First-principles data

At the OFR2 level, monoclinic B8 Co7 Ni1 (space group Pm, monoclinic) (remark: doubtful: the average over energy may be far from the value at the Fermi level itself, and can even change the other way) shows a density of states within about 0.4 eV of the Fermi level of 0.325 states/eV per atom.

According to HSE03, indium at the silver position (InAg) (site 3 of 3) in monoclinic Ag2 Cu1 (space group C2/m, monoclinic) (site fraction 1/24) has a density of states within about 0.4 eV of the Fermi level of 0.240 states/eV per atom.

At the r²SCAN level, tetragonal In6 Y1 (space group P4/nbm, tetragonal) shows a density of states within about 0.4 eV of the Fermi level of 0.250 states/eV per atom.

At the r²SCAN level, a neutral missing vanadium atom (Va<sub>V</sub>) (site 3 of 5) in orthorhombic Ge3 Ru1 V12 (space group Pmmm, orthorhombic) (32-atom supercell) shows a density of states within about 0.4 eV of the Fermi level of 0.937 states/eV per atom.

According to LDA, tetragonal Ga1 Ge1 Ru4 Zn2 (space group P4/mmm, tetragonal) has a density of states within about 0.4 eV of the Fermi level of 1.005 states/eV per atom.

At the SCAN+rVV10 level, orthorhombic As1 In4 N1 P2 (space group Pmm2, orthorhombic) shows a density of states within about 0.4 eV of the Fermi level of 0.033 states/eV per atom.

At the PBEsol level, the orthorhombic Rh1 Ta1 (001) surface (space group Pmma, orthorhombic) (14.3 Å thick film) shows a density of states within about 0.4 eV of the Fermi level of 0.925 states/eV per atom.

According to HSE06, Os substituting for Fe (site 2 of 3) in Fe6GaSi (space group P4/mmm) (16.7% Os) has a density of states within about 0.4 eV of the Fermi level of 0.419 states/eV per atom, a spin polarisation near the Fermi level of -49.91 %, a net spin moment of the cell of 14.32 μB and a largest spin moment on one atom of 2.845 μB.

According to r²SCAN, iodine at the selenium position (ISe) (next to 1 Nb and 2 Se) in a sheet of Nb1 Se5 (site fraction 1/30) has a density of states within about 0.4 eV of the Fermi level of 0.205 states/eV per atom.

At the r²SCAN level, a neutral missing carbon atom (VC) (next to 6 Mo) in trigonal Al2 C2 Mo3 Nb1 (space group P3m1, trigonal) (32-atom supercell) shows a density of states within about 0.4 eV of the Fermi level of 0.431 states/eV per atom.

According to PBEsol, rhombohedral Fe1 Ga1 (space group R-3m, rhombohedral) has a density of states within about 0.4 eV of the Fermi level of 0.748 states/eV per atom, a spin polarisation near the Fermi level of -30.55 % and a largest spin moment on one atom of 2.068 μB.

At the vdW-DF2 level, a neutral La vacancy in LaSc2Zn (space group P4/mmm) (32-atom cell) shows a density of states within about 0.4 eV of the Fermi level of 1.412 states/eV per atom.

According to PBEsol, neutral antisite gallium on the chromium sublattice (GaCr) (6-fold site) in hexagonal C2 Cr3 Ga1 (space group P6<sub>3</sub>/mmc, hexagonal) (48-atom supercell) has a density of states within about 0.4 eV of the Fermi level of 0.908 states/eV per atom, a spin polarisation near the Fermi level of 9.00 %, a net spin moment of the cell of 12.12 μB and a largest spin moment on one atom of 0.845 μB.

At the r²SCAN level, a neutral Ir vacancy in IrCuAl2 (space group Cmme) (32-atom cell) shows a density of states within about 0.4 eV of the Fermi level of 0.186 states/eV per atom.

At the WC level, rhombohedral Ge1 S3 Se3 Y8 (space group R-3m, rhombohedral) shows a density of states within about 0.4 eV of the Fermi level of 0.425 states/eV per atom.

At the LDA level, Mo<sub>2</sub>GaC MAX phase shows a density of states within about 0.4 eV of the Fermi level of 0.587 states/eV per atom.

At the MVS level, Co substituting for Mn in ZrTi3Mn2 (space group P4/mmm) (12.5% Co) shows a density of states within about 0.4 eV of the Fermi level of 1.040 states/eV per atom.

According to r²SCAN, Ni substituting for Pd (site 2 of 3) in Y2Pd4CuGa3 (space group C222) (1 in 12) has a density of states within about 0.4 eV of the Fermi level of 0.500 states/eV per atom.

According to HISS, yttrium at the strontium position (YSr) in orthorhombic Ca1 In3 Pd4 Sr2 (space group C222, orthorhombic) (site fraction 1/6) has a density of states within about 0.4 eV of the Fermi level of 0.439 states/eV per atom.

According to HSE06, a neutral O interstitial in BaSrZn2 (space group P4/mmm) (32-atom cell) has a density of states within about 0.4 eV of the Fermi level of 0.646 states/eV per atom.

According to r²SCAN, a neutral boron interstitial (B<sub>i</sub>) in rhombohedral Mg4 Zn3 (space group R-3, rhombohedral) (28-atom supercell) has a density of states within about 0.4 eV of the Fermi level of 0.298 states/eV per atom.

According to rev-vdW-DF2, tetragonal Ag1 Ti2 (space group I4/mmm, tetragonal) has a density of states within about 0.4 eV of the Fermi level of 0.860 states/eV per atom.

At the PBEsol level, gallium at the indium position (GaIn) (site 3 of 3) in orthorhombic Ca2 In8 Sn1 (space group Cmmm, orthorhombic) (site fraction 1/24) shows a density of states within about 0.4 eV of the Fermi level of 0.487 states/eV per atom.

According to r2SCAN+rVV10, nickel at the copper position (Ni<sub>Cu</sub>) in tetragonal Cu2 V3 (space group I4/mmm, tetragonal) (site fraction 1/10) has a density of states within about 0.4 eV of the Fermi level of 0.748 states/eV per atom.